According to GGA-PBE, trigonal La2Co15Br2 (P-3) has a magnetic polarisation J (μ_0M) from DFT-PBE of 0.83 T. According to r²SCAN, B2 LuIr (Pm-3m) has a bulk modulus K of 160 GPa. At the r²SCAN level, cubic HfRe (Pm-3m) shows a formation energy from the elements of -0.34 eV per atom. According to r²SCAN, tetragonal MnCoB (P4/mbm) has a density ρ of 7.33 g/cm³, an energy relative to competing phases of 121 meV/atom, a cohesive energy E_c of 4.97 eV per atom and an electronic DOS g(E_F) of 0.38 per eV per atom.